KAgBr2 (P4/mmm), 1 + 1 superlattice | DFT-LDA | hole conductivity effective mass (directional harmonic mean) 0.623 mₑ